First-principles data

- gas-phase protolysis Ni(CH2CHCH2)Cp + CH3C(O)OH → Ni(CH2CHCH2)(CH3C(O)O) + CpH: ωB97X-D3(BJ) R_Ni–C (reacting bond in reactant 1) 2.08 Å, Mayer bond index for the Ni-C bond that reacts in the first reactant 1.74, Hirshfeld charge of Ni in the first reactant 0.10 e, length of the hydrogen–oxygen bond that reacts in the second reactant 0.97 Å, H–O Mayer bond order in the second reactant (reacting bond) 0.95